First-principles data

At the HSE level, an As–C defect pair (As_Si–C_i) in diamond cubic Si (Fd-3m) (charge 0, spin 1/2, about Cs symmetry, nucleus: Si with 3 Si at 2.31 to 2.37 Å and 1 As at 2.34 Å, 3.36 Å from the atom with the most spin, mean of 2 alike) (remark: sensitive to the k-mesh; the isotropic part lacks core polarization) shows an isotropic ²⁹Si hyperfine parameter A_iso of -33.3 MHz and an anisotropic ²⁹Si hyperfine constant b (A∥ = a + 2b) of -5.50 MHz.